Hf2MnIr2NiAl2 in P-4m2, no. 115 / DFT-LDA / density of states N(E) averaged over approximately EF ± 0.2 eV: 0.499 states/eV per atom